DFT results

crystal & space group & method & result \\
\hline
HfFe2In & P4/mmm & LDA & lowest zone-center optical phonon frequency (negative if imaginary) 117.2 cm⁻¹ \\
Ta4V6GaSi & P-3m1 & PBEsol & volume 14.4 Å3/atom \\